r²SCAN gives tetragonal Ir₃RuZr₄ (I4/mmm) a Re(ε) at 633 nm of -2.0 and an imaginary relative permittivity (2nk) at 633 nm of 19.
r²SCAN gives tetragonal Nb₄Ta₅Zr (P4/mmm) a reflectance at a wavelength of 450 nm of 47 %, a reflectance at a wavelength of 550 nm of 45 %, a reflectance at a wavelength of 633 nm of 56 % and a reflectance at a wavelength of 650 nm of 59 %.